Calculated properties

r2SCAN on HSE06 geometries run on zinc-blende GaAs (F-43m), Ga on As's site next to a vacancy of As, charge 0, spin 1/2, about C1 symmetry, nucleus: As with 4 Ga at 2.40 to 2.51 Å, 3.8 Å from the atom with the most spin finished: ⁷⁵As nuclear quadrupole coupling constant = -33.6 MHz, Voronoi spin population of the atom = 0.057 electrons